Formula; Space group; Method; g(EF) [per eV per atom]
intermetallic MnFeAl2; Pmmm, orthorhombic; r2SCAN; 0.40
manganese nickel arsenide Mn2Ni9As; P4/mmm, tetragonal; r2SCAN; 0.54
intermetallic Ba2PdAl7; P-4m2, tetragonal; r2SCAN; 0.45
intermetallic BaAl2Sn2; P4/nmm, tetragonal; r2SCAN; 0.34
intermetallic YPt3Ga3; R-3, rhombohedral; r2SCAN; 0.24
calcium lanthanum palladium phosphide CaLaPd5P2; P4/mmm, tetragonal; r2SCAN; 0.18
SrCaCuGe2Si; Fmmm; r2SCAN; 0.15
niobium tungsten germanide Nb4WGe3; I4/mcm, tetragonal; r2SCAN; 0.58
chromium cobalt arsenide CrCoAs; P-62m, hexagonal; r2SCAN; 0.37
intermetallic V3Rh2Pd3; Immm, orthorhombic; r2SCAN; 0.77
Yb2Cd(BO3)2; C2/m; r2SCAN; 0.38
tantalum niobium boride Ta3Nb2B6; Cmmm, orthorhombic; r2SCAN; 0.24
Mn3CoSi; P213; r2SCAN; 0.50
lanthanum lead carbide La5Pb3C; P63/mcm, hexagonal; r2SCAN; 0.74
intermetallic Zr8Rh3Ag; P4/mmm, tetragonal; r2SCAN; 0.65
Mn3Ni12In; P4/mmm; r2SCAN; 0.46
zirconium nickel germanide Zr3NiGe2; Pnma, orthorhombic; r2SCAN; 0.56
intermetallic VMo2Al; Ama2, orthorhombic; r2SCAN; 0.59
Y2Pt2Al3; C2/m; r2SCAN; 0.52
Ta3CAs; Cmcm, orthorhombic; r2SCAN; 0.39
La3AgAl3Si2; P-62m; r2SCAN; 0.47
calcium rhodium selenide CaRh6Se8; R-3, rhombohedral; r2SCAN; 0.56
CrSn3Se6; R3; r²SCAN+rVV10; 0.34
intermetallic CaY4; I4/m, tetragonal; r2SCAN; 0.88
intermetallic MnNiPdAu; I-4m2, tetragonal; r2SCAN; 0.95
bismuth phosphide BiP5; P21/m, monoclinic; r2SCAN; 0.032
barium indium niobium oxide Ba4InNb3O12; Im-3m, cubic; r2SCAN; 0.26
intermetallic Zr5Co4Zn; P4/mmm, tetragonal; r2SCAN; 0.44
intermetallic TiMnPt14; P4/mmm, tetragonal; r2SCAN; 1.11
intermetallic BaMg11Au; C2/m, monoclinic; r2SCAN; 0.45
RbAg7Br12; Im-3; r²SCAN+rVV10; 0.82
intermetallic La2Ru2Zn; C2/c, monoclinic; r2SCAN; 0.37